Simulation summary

compound & space group & functional & remark & excess enthalpy over a mechanical mixture of P6̄2m AgZn₅ and P6̄2m AgMg₅ [meV per atom] \\
\hline
AgMgZn₄ & P6̄ & r2SCAN & doubtful: the cell and its end members may not have kept one structure & -25.14 \\